Simulation summary

clean (111) surface of platinum, Al atom (in CH3Al; bonded to C, and to 3 Pt of the surface) of reacted AlMe3 (split into CH3Al (on Pt) and 2 × CH3 (on Pt)), surface coverage 0.94 nm⁻² by RPBE ΔSCF on r2SCAN+rVV10 geometries (remark: not checked against measurements; other products may be lower) → core-level Al 2p3/2 binding-energy shift (relative to Al bonded to 3 C in gaseous AlMe3, after adding the adsorbate-free surface's work function) -1.31 eV
ZnO(0001) (wurtzite, hydroxylated, 5.6 bridging OH/nm²), Al atom (in C4H10AlO; bonded to O and C, and to 2 O of the surface) of the adsorbed product of the step O-H* + AlMe2(OiPr) → O-AlMe(OiPr)* + CH4, surface coverage 0.92 nm⁻² by r2SCAN ΔSCF on r2SCAN+rVV10 geometries (remark: not checked against measurements; the slab has an unscreened polarization field; the product may have lower forms) → core-level Al 2p3/2 binding-energy shift (relative to Al bonded to O and 2 C in gaseous AlMe2(OiPr)) -3.30 eV, initial-state part of the Al 2p3/2 shift (relative to Al bonded to O and 2 C in gaseous AlMe2(OiPr)) -2.07 eV, final-state (screening) part of the Al 2p3/2 shift (relative to Al bonded to O and 2 C in gaseous AlMe2(OiPr)) -1.23 eV
clean (1-102)-oriented α-Al2O3 surface, surface Al atom (bonded to 5 O, and to Cl of the adsorbate; 0.3 Å below the adsorbate-free surface's top heavy atom) beside intact adsorbed SiMe3Cl, surface coverage 0.82 nm⁻² by PBEsol ΔSCF on r2SCAN+rVV10 geometries (remark: its lab check passed, but had no case like this; at best metastable, as a reacted form is lower) → core-level Al 2p3/2 binding-energy shift (relative to the substrate's own line) 0.21 eV
β-Si3N4(10-10) surface with 4.5 NH2 and 4.5 NH groups per nm², Al atom (bonded to 2 C and Cl, and to N of the surface) of intact adsorbed AlMe2Cl, surface coverage 0.76 nm⁻² by PBEsol ΔSCF on r2SCAN+rVV10 geometries (remark: not checked against measurements) → core-level Al 2p3/2 binding-energy shift (relative to Al bonded to 2 C and Cl in gaseous AlMe2Cl) -2.87 eV
clean (10-10)-oriented AlN surface, surface Al atom (bonded to 3 N, and to N of the adsorbate; level with the adsorbate-free surface's top heavy atom; one of 2 alike) beside the adsorbed product of the step N2H4 → NHNH2* + H* (N2H4 dissociates at a bond to H), surface coverage 1.08 nm⁻² by HSE06 ΔSCF on r2SCAN+rVV10 geometries (remark: its lab check passed, but had no case like this; the product may have lower forms) → core-level Al 2p3/2 binding-energy shift (relative to the substrate's own line) 0.31 eV
W(110), with half a layer of O in threefold hollows (2×1), Al atom (in C2H6Al; bonded to 2 C, and to 2 O of the surface) of the adsorbed product of the step AlMe3 → AlMe2* + Me*, coverage 0.88 per nm² by r2SCAN ΔSCF on r2SCAN+rVV10 geometries (remark: not checked against measurements; the product may have lower forms) → core-level Al 2p3/2 binding-energy shift (relative to Al bonded to 3 C in gaseous AlMe3, after adding the adsorbate-free surface's work function) -0.89 eV, initial-state part of the Al 2p3/2 shift (relative to Al bonded to 3 C in gaseous AlMe3, after adding the adsorbate-free surface's work function) 1.02 eV, final-state (screening) part of the Al 2p3/2 shift (relative to Al bonded to 3 C in gaseous AlMe3, after adding the adsorbate-free surface's work function) -1.91 eV
amorphous HfO2 with 6.7 OH groups/nm², Al atom (in C4H10AlO; bonded to O and C, and to 2 O of the surface) of the adsorbed product of the step O-H* + AlMe2(OiPr) → O-AlMe(OiPr)* + CH4, surface coverage 0.84 nm⁻² by PBEsol ΔSCF on r2SCAN+rVV10 geometries (remark: not checked against measurements; one small patch, and a learned potential made the glass; the product may have lower forms) → core-level Al 2p3/2 binding-energy shift (relative to Al bonded to O and 2 C in gaseous AlMe2(OiPr)) -1.56 eV
amorphous SiO2 with 4.1 OH groups/nm², Al atom (in AlBr; bonded to Br, and to 3 O of the surface) of the adsorbed product of the step O-H* + O-AlBr2* → (O)2AlBr* + HBr (earlier: AlBr3 monomer binds at O-H and loses Br as HBr), surface coverage 0.69 nm⁻² by PBEsol ΔSCF on r2SCAN+rVV10 geometries (remark: not checked against measurements; one small patch, and a learned potential made the glass; the surface is metastable, as it has a lower form; the product may have lower forms) → core-level Al 2p3/2 binding-energy shift (relative to Al bonded to 3 Br in gaseous AlBr3) -1.38 eV
OH/H-terminated Si0.5Ge0.5(100) (OH on Si and H on Ge of each dimer, alternating sides along the row), Al atom (in C4H10Al; bonded to 2 C, and to O of the surface) of reacted AlEt3 (split into C4H11AlO (with OH from the slab, with no bond to the surface) and C2H5 (on Si)), surface coverage 0.82 nm⁻² by HSE06 ΔSCF on r2SCAN+rVV10 geometries (remark: not checked against measurements; one random arrangement of the alloy; other products may be lower) → core-level Al 2p3/2 binding-energy shift (relative to Al bonded to 3 C in gaseous AlEt3) -0.38 eV